According to PBEsol on HSE06 geometries, a S substitutional complexed with F at an interstitial site in diamond cubic silicon (charge 0, spin 1/2, about Cs symmetry, nucleus: S with 3 Si at 2.31 Å and 1 F at 2.47 Å, part of the defect, 2.31 Å from the atom with the most spin) (remark: probably depends on the cell's size; sensitive to the k-mesh) has a CQ(³³S) of 22.1 MHz and an integrated spin magnetization in the atom's Voronoi volume of 0.033 electrons. At the r2SCAN level, Si on Hf's site next to W on Hf's site in monoclinic HfO2 (P21/c) (in its lowest form at each charge) (remark: not checked against measurements) shows a lowest eigenvalue of the elastic dipole tensor in charge state +2, with the Fermi level at the VBM (positive for lattice expansion) of -21.0 eV, an intermediate principal component of the defect elastic dipole in charge state +2, Fermi energy at the valence-band maximum, positive for a defect that expands the host of -7.6 eV and a largest elastic dipole eigenvalue at charge +2, Fermi energy at the valence-band maximum (positive if the lattice expands) of -0.6 eV.